DFT results

crystal; space group; case; theory; remark; result
La3Mn2N5(010) surface; Immm; 3.7 Å thick film; HSE; not the ground state; net moment 0.80 μB/atom
Ca6Si2O; P21/c; Cd-on-Ca substitution (Cd_Ca) (site 1 of 3), site fraction 1/24; r²SCAN; -; "theoretical widest gap near the Fermi level 0.232 eV; theoretical gap between filled and empty levels 0.232 eV"
Ti2AlN MAX phase(10-10) surface; -; 12.8 Å thick film; MS-PBEl; -; density of states within about 0.2 eV of the Fermi level 0.666 states/eV per atom
TiP2O6F2; P-3m1; two-dimensional (2D) nanosheet, number of layers: 3; mTASK; -; theoretical smallest direct gap 3.616 eV
Y4CTe2; C2/m; (110) surface, 10.9 Å film; r²SCAN; -; density of states within about 0.2 eV of the Fermi level 0.600 states/eV per atom
TaNbSi; Fmmm; -; PET-MAD-S 1.6 (machine-learned potential); without LO-TO splitting; top optical phonon 391 cm-1
Co2Pt; Pnma; (100) surface, 7.7 Å film; r²SCAN; -; work function 4.63 eV
MgSn4Te5; C2/m; Pb-on-Sn substitution (Pb_Sn) (site 2 of 2), site fraction 1/12; HSE; -; theoretical gap between filled and empty levels 0.196 eV